Calculated properties

Calculations on a (100)-oriented TaRuRhGe surface [I-4m2] (film 8.0 angstroms in thickness) with HSE yield an electron work function of 4.6 eV.
Calculations on the (10-10) facet of scandium monosulfide (ScS) [P63/mmc] (film 6.1 angstroms in thickness) with r²SCAN yield an electron work function of 3.6 eV.